First-principles data

According to DFT (r2SCAN), an O atom (bonded to 4 In; to 3 In without the defect; 3.47 Å from the defect) at an O vacancy holding one H (charge -1; as H on metal; the missing O was bonded to 2 In and 2 Zn; nearest metals Zn at 1.8 Å, In at 2.0 Å, Zn at 2.3 Å, In at 2.7 Å and In at 3.7 Å) in amorphous In-Ga-Zn oxide (In:Ga:Zn = 5:1:6) (remark: not checked against measurements; a learned potential made the glass; it may ionize in a larger cell; metals trap two of the electrons, and in HSE06 such forms are almost never as stable as charge +1; without the cell's charged background, about 0.2 eV higher per unit of positive charge; with the core hole its sign may differ) has an O 1s BE shift (initial state only) vs. mean O BE of the defect-free film of -0.34 eV and a defect-induced initial-state shift in the O 1s binding energy of the same atom of -0.12 eV.
At the ωB97M-V//ωB97X-D3(BJ) level, gaseous InBr (name: indium monobromide) shows an E(cation//cation) − E(cation//neutral) of -0.01 eV and an E(anion, optimized) − E(anion, neutral geometry) of -0.12 eV.
According to DFT (r2SCAN), a vacancy on the Al sublattice paired with a Si substitutional on Al (V_Al–Si_Al) in wurtzite aluminum nitride in P63mc (charge -1, C1 symmetry, local vibrational mode: the only one, mainly a stretch of N-Si) has an isotopic shift Δν in the harmonic approximation (³⁰Si relative to ²⁸Si at the Si atom of the defect) of -6.9 cm-1 and a change in harmonic vibrational frequency upon ¹⁵N labeling of one ¹⁴N located 1.68 Å from the Si of the defect of -21.9 cm-1.
At the scalar-relativistic MP2 level, an isolated pair of neutral Ni and Sn atoms (lowest electronic state found, head-on collision, by centre-of-mass energy) (remark: not checked against measurements; far from CCSD(T), as second order isn't enough) shows a distance of closest approach r_0 at E = 1 eV of 1.699 angstrom, a distance of closest approach r_0 at E = 3 eV of 1.647 angstrom and a distance of closest approach r_0 at E = 10 eV of 1.522 angstrom.